Simulation summary

HgZn4Se3Te2 [R3m] / PBEsol (remark: doubtful: the k-mesh, or the interpolation on it, may be too coarse) / volume per atom: 26.0 Å³/atom